RPBE//r2SCAN+rVV10 predicts that the etch step (*O)2Si(CH3)2 + HF(g) + H2O(g) → (*O)2SiF(CH3) + CH4(g) + H2O(g) (HF replacing CH3, with H2O as the proton's relay) on amorphous SiO2 with 4.1 Si-CH3 per nm² (at the Si that starts bonded to O at 1.64, O at 1.65, C at 1.84 and C at 1.85 Å, whose 1.85 Å bond breaks, 1.45 nm² cell) (remark: not checked against measurements; one patch of a glass that a learned potential made; one site of one small amorphous model) has a simultaneous adsorption energy of both reactant molecules (below zero when bound) of -0.41 eV.